Calculated properties

Cd3In2Pt3 in Pmm2, orthorhombic
functional: MACE-MPA-0 (machine-learned potential)
volume: 18.9 Å³/atom